DFT results

Calculations on Cd2GeSiAs4 (I-4) with r2SCAN meta-GGA yield a lowest ω_opt(Γ) (< 0 if imaginary) of 48.79 cm^-1, a κl,avg (300 K) of 7.161 W m-1 K-1, a phonon thermal conductivity perpendicular to the c-axis at 300 K of 7.361 W m-1 K-1, a c-axis lattice thermal conductivity at 300 K of 6.762 W m-1 K-1 and a lattice thermal conductivity (κxx + κyy + κzz)/3 at 300 K with one isotope per element of 7.264 W m-1 K-1. With DFT (PBEsol), we obtain for beta-Nb2C a lowest ω_opt(Γ) (< 0 if imaginary) of 144.0 cm^-1. Calculations on Hf2Pt2ZnHg (C2/m) with DFT (PBEsol) yield a lowest ω_opt(Γ) (< 0 if imaginary) of 55.44 cm^-1. With r2SCAN meta-GGA, we obtain for orthorhombic LaAuSe2 (lanthanum gold selenide) (Pnnm) (-1.5% isotropic strain within the (010) plane) a lowest ω_opt(Γ) (< 0 if imaginary) of 14.91 cm^-1. With SevenNet-l3i5 (machine-learned potential), we obtain for cubic NiCuTe (nickel copper telluride) (F-43m) a lowest ω_opt(Γ) (< 0 if imaginary) of 99.82 cm^-1. Calculations on tetragonal Ge13C (I-4m2) (-2% isotropic strain within the (001) plane) with PET-OMAD-S (machine-learned potential) yield a lowest ω_opt(Γ) (< 0 if imaginary) of 43.92 cm^-1. With r2SCAN meta-GGA, we obtain for Hf3Si2 (P4/mbm) (+1% biaxial strain in the (001) plane, other dimensions held) a lowest ω_opt(Γ) (< 0 if imaginary) of 98.02 cm^-1. With PET-MAD-S 1.6+D3(BJ) (machine-learned potential), we obtain for Y2InGaN4 (Amm2) a lowest ω_opt(Γ) (< 0 if imaginary) of 58.60 cm^-1. With r2SCAN+D3(BJ), we obtain for tetragonal BeCa3O4 (beryllium calcium oxide) (I-42m) a lowest ω_opt(Γ) (< 0 if imaginary) of 154.1 cm^-1, an ε∞ (isotropic average) of 3.465, a n∞ (orientational average) of 1.861 and a double refraction (ne − no) of -0.035. Calculations on monoclinic Sr2Sc3InO8 (strontium scandium indium oxide) (Cm) ((100) biaxial strain, ε∥ = +2.25%, ε⊥ = 0) with SevenNet-0 (machine-learned potential) yield a lowest ω_opt(Γ) (< 0 if imaginary) of 67.60 cm^-1. Calculations on rhombohedral Cd5S2SeTe2 (R3m) with Stillinger-Weber (force field) yield a lowest ω_opt(Γ) (< 0 if imaginary) of 37.36 cm^-1. Calculations on rhombohedral Sc2In2AlN5 (scandium indium aluminum nitride) (R3m) with r2SCAN meta-GGA yield a lowest ω_opt(Γ) (< 0 if imaginary) of 85.96 cm^-1 and a phonon thermal conductivity perpendicular to the c-axis at 300 K of 7.203 W m-1 K-1. Calculations on CrAs2 (Pnnm) with DFT (PBEsol) (remark: not the ground state) yield a lowest ω_opt(Γ) (< 0 if imaginary) of 74.36 cm^-1. With r2SCAN meta-GGA, we obtain for trigonal Y3AsTe2 (P-3m1) ((0001) biaxial strain, ε∥ = +1.5%, ε⊥ = 0) a lowest ω_opt(Γ) (< 0 if imaginary) of 76.31 cm^-1. With GAM, we obtain for tetragonal Li3PO4 (I-42m) a lowest ω_opt(Γ) (< 0 if imaginary) of 237.8 cm^-1, an ε∞ (isotropic average) of 2.478, a n∞ (orientational average) of 1.574 and a double refraction (ne − no) of 0.006. As measured, Li3PO4 (lithiophosphate, Pmn21) has a refractive index of 1.567 (at 589 nm, greatest principal value). With PET-OMat-S (machine-learned potential), we obtain for trigonal CdZn5S3Se3 (P3m1) a lowest ω_opt(Γ) (< 0 if imaginary) of 31.91 cm^-1, a κl,avg (300 K) of 8.624 W m-1 K-1, a phonon thermal conductivity perpendicular to the c-axis at 300 K of 9.106 W m-1 K-1, a c-axis lattice thermal conductivity at 300 K of 7.662 W m-1 K-1 and a lattice thermal conductivity (κxx + κyy + κzz)/3 at 300 K with one isotope per element of 8.940 W m-1 K-1.